- V₂WNbO₈ (P2/m), +2% strain applied along the [100] axis: DFT (PBE) density of states N(E) averaged over approximately EF ± 0.4 eV 0.492 states/eV per atom, electron spin polarization in an energy window around EF 68.35 %, maximum site-projected spin moment 1.641 μB, strain energy per atom 2.020 meV/atom, uniaxial stress (tension positive) 3.147 GPa
- TiO2 (P3121), +1% uniaxial strain along [11-20]: PBE+U (remark: doubtful) hole eff. mass (directional harmonic avg.) 1.737 m_0; vs experiment: unstrained TiO2 (anatase, I41/amd): hole mass = 0.8 m_e
- Ga₂PI (P3m1): rVV10 unit-cell edge length a 3.967 Å, unit-cell edge length c 36.13 Å, density 4.010 g/cc, average nearest-neighbor distance ⟨dNN⟩ 2.633 Å
- zinc-blende ZnTe, +3% strain applied along the [110] axis: DFT (PBE) lowest optical phonon frequency at Γ (imaginary shown as negative) 160.2 1/cm